Simulation summary

PBEsol predicts that a (10-10) film of Y2RhGa3 (about 14 Å thick (on the ordered crystal's own axes), with Al for the outermost Ga) has a mean NN distance of 2.750 Å, a thickness d from the bottommost to the topmost atom of 12.67 Å and a minimum distance d_min from a substitution site to any atom in the rest of the slab of 2.682 Å.
r2SCAN predicts that the tetragonal RhIr₂Fe (100) surface [I4̄m2] (d_slab = 7.5 Å) has a mean NN distance of 2.590 Å, a film thickness (nucleus to nucleus) of 5.692 Å and a minimum interatomic distance of 2.561 Å.
r2SCAN predicts that the tetragonal In₄CuPd₅ (110) surface [P4/mmm] (d_slab = 6.8 Å) has a mean NN distance of 2.700 Å, a film thickness (nucleus to nucleus) of 4.989 Å and a minimum interatomic distance of 2.576 Å.
r2SCAN predicts that the rhombohedral Y₃C (112̄0) surface [R3̄m] (d_slab = 5.3 Å) has a mean NN distance of 2.582 Å, a film thickness (nucleus to nucleus) of 3.428 Å and a minimum interatomic distance of 2.284 Å.
r2SCAN predicts that the hexagonal Cu₃Sr (101̄0) surface [P6₃/mmc] (d_slab = 10.8 Å) has a mean NN distance of 2.562 Å, a film thickness (nucleus to nucleus) of 9.418 Å and a minimum interatomic distance of 2.401 Å.
r2SCAN predicts that the tetragonal Rh₃BSn (100) surface [I4/mcm] (d_slab = 8.6 Å) has a mean NN distance of 2.147 Å, a film thickness (nucleus to nucleus) of 7.624 Å and a minimum interatomic distance of 1.921 Å.
r2SCAN predicts that the monoclinic Pd₈SbP₂ (100) surface [C2/m] (d_slab = 10.6 Å) has a mean NN distance of 2.376 Å, a film thickness (nucleus to nucleus) of 9.603 Å and a minimum interatomic distance of 2.307 Å.
HSE06 gives the (100) surface of Cd3Zn2S5 [Imm2] (4.0 Å film) a mean NN distance of 2.323 Å, a film thickness (nucleus to nucleus) of 2.768 Å and a minimum interatomic distance of 2.254 Å.
r2SCAN gives the (110) surface of La2ZnIn [P4/mmm] (13.3 Å film) a mean NN distance of 3.251 Å, a film thickness (nucleus to nucleus) of 10.90 Å and a minimum interatomic distance of 3.166 Å.
PBEsol predicts that a (0001) film of Hf₂Se (around 12 angstroms thick, outermost hafnium swapped out for titanium) has a mean NN distance of 2.596 Å, a thickness d from the bottommost to the topmost atom of 9.306 Å and a minimum distance d_min from a substitution site to any atom in the rest of the slab of 2.532 Å.
r2SCAN gives the monoclinic AgRhTe₄ (100) surface [P2/m] (d_slab = 20.5 Å) a mean NN distance of 2.669 Å, a film thickness (nucleus to nucleus) of 19.08 Å and a minimum interatomic distance of 2.605 Å.
PBEsol predicts that the cubic Ca₈PN₄ (001) surface [F4̄3m] (d_slab = 5.2 Å) has a mean NN distance of 2.350 Å, a film thickness (nucleus to nucleus) of 2.933 Å and a minimum interatomic distance of 2.305 Å.
HSE06 predicts that the perovskite CoNaF₃ (100) surface (d_slab = 5.6 Å) (remark: not the ground state) has a mean NN distance of 2.018 Å, a film thickness (nucleus to nucleus) of 4.693 Å and a minimum interatomic distance of 1.906 Å.
r2SCAN gives the (100) surface of Pt2CuIn [I4/mmm] (6.0 Å film) a mean NN distance of 2.683 Å, a film thickness (nucleus to nucleus) of 4.520 Å and a minimum interatomic distance of 2.620 Å.
r2SCAN predicts that the hexagonal Al₃IrNb₂ (101̄0) surface [P6₃/mmc] (d_slab = 8.9 Å) has a mean NN distance of 2.604 Å, a film thickness (nucleus to nucleus) of 7.622 Å and a minimum interatomic distance of 2.460 Å.
r2SCAN predicts that the tetragonal SnMg₃Se₄ (100) surface [I4̄2m] (d_slab = 15.4 Å) has a mean NN distance of 2.553 Å, a film thickness (nucleus to nucleus) of 14.96 Å and a minimum interatomic distance of 2.397 Å.
r2SCAN predicts that the (010) surface of Sc7Co2Se2 [Imm2] (6.9 Å film) has a mean NN distance of 2.532 Å, a film thickness (nucleus to nucleus) of 5.416 Å and a minimum interatomic distance of 2.383 Å.
r2SCAN predicts that the tetragonal Al₃Ni₂Pd (110) surface [P4/mmm] (d_slab = 4.1 Å) has a mean NN distance of 2.455 Å, a film thickness (nucleus to nucleus) of 2.120 Å and a minimum interatomic distance of 2.420 Å.
r²SCAN+D3(BJ) gives a sheet of γ′-GaSe [R-3m] (3 layers) a mean NN distance of 2.441 Å, a thickness d from the bottommost to the topmost atom of 20.76 Å and an average interlayer spacing of 8.013 Å.
r2SCAN predicts that the orthorhombic Ag₂Te₃ (001) surface [Immm] (d_slab = 5.0 Å) has a mean NN distance of 2.790 Å, a film thickness (nucleus to nucleus) of 3.773 Å and a minimum interatomic distance of 2.768 Å.
r2SCAN predicts that the (10-10) surface of Zr6GeBi2 [P-62m] (19.8 Å film) has a mean NN distance of 2.857 Å, a film thickness (nucleus to nucleus) of 17.96 Å and a minimum interatomic distance of 2.717 Å.
r2SCAN predicts that the cubic W (311) surface [Pm3̄n] (d_slab = 5.9 Å) has a mean NN distance of 2.542 Å, a film thickness (nucleus to nucleus) of 4.945 Å and a minimum interatomic distance of 2.444 Å.
r2SCAN predicts that the monoclinic Hg₅BeTe₆ (010) surface [Cm] (d_slab = 6.7 Å) has a mean NN distance of 2.661 Å, a film thickness (nucleus to nucleus) of 5.148 Å and a minimum interatomic distance of 2.465 Å.
rVV10 gives a sheet of trigonal W₂ZrO₈ [P3̄m1] (thickness of 2 layers) a mean NN distance of 1.814 Å, a thickness d from the bottommost to the topmost atom of 12.89 Å and an average interlayer spacing of 5.886 Å.
PBEsol gives the (10-10) surface of Hf2Co3Al [P63/mmc] (13.0 Å film) a mean NN distance of 2.484 Å, a film thickness (nucleus to nucleus) of 11.60 Å and a minimum interatomic distance of 2.257 Å.
HSE06 gives the monoclinic Al₂NP (010) surface [Cm] (d_slab = 8.7 Å) a mean NN distance of 1.973 Å, a film thickness (nucleus to nucleus) of 7.783 Å and a minimum interatomic distance of 1.789 Å.
r2SCAN gives the rhombohedral Au₆MgBa₂Si (112̄0) surface [R3̄m] (d_slab = 13.5 Å) a mean NN distance of 2.681 Å, a film thickness (nucleus to nucleus) of 12.91 Å and a minimum interatomic distance of 2.406 Å.
r2SCAN predicts that the rhombohedral Co₆Nb₅Ta₂ (101̄1) surface [R3̄m] (d_slab = 8.4 Å) has a mean NN distance of 2.488 Å, a film thickness (nucleus to nucleus) of 7.568 Å and a minimum interatomic distance of 2.352 Å.
HSE06 gives the orthorhombic AlInAsSb (110) surface [Pmn2₁] (d_slab = 3.7 Å) a mean NN distance of 2.511 Å, a film thickness (nucleus to nucleus) of 2.082 Å and a minimum interatomic distance of 2.412 Å.
r2SCAN gives the tetragonal Al₃CuRu₂ (101) surface [P4/mmm] (d_slab = 11.4 Å) a mean NN distance of 2.497 Å, a film thickness (nucleus to nucleus) of 10.18 Å and a minimum interatomic distance of 2.434 Å.
r2SCAN gives the hexagonal Al₂CuPtTi₂ (112̄0) surface [P6̄m2] (d_slab = 6.5 Å) a mean NN distance of 2.563 Å, a film thickness (nucleus to nucleus) of 4.785 Å and a minimum interatomic distance of 2.412 Å.
r2SCAN predicts that the (001) surface of ZrBi [P4/nmm] (12.6 Å film) has a mean NN distance of 3.027 Å, a film thickness (nucleus to nucleus) of 10.56 Å and a minimum interatomic distance of 3.022 Å.